Computed values

Calculations on t-phase Hf0.5Zr0.5O2 (P42/nmc) doped with 3.12% Al (cation-site basis) and 1.56% F (anion-site basis) (stress-free, one quasi-random Zr16Hf15AlO63F cell) with DFT-PBEsol (remark: the same calculation in r2SCAN+rVV10 missed its lab check) yield an energy relative to the polar Pca21 phase of 38.0 meV per formula unit. Calculations on tetragonal (P42/nmc) ZrO2 with Al on 12.5% of the cation sites and F on 6.25% of the anion sites (stress-free, one quasi-random Zr28Al4O60F4 cell) with DFT (LDA) (remark: the same calculation in r2SCAN+rVV10 missed its lab check; the polar phase is strongly distorted; a more distorted form of the stress-free polar phase is lower) yield an energy relative to the polar Pca21 phase of -42.7 meV per formula unit.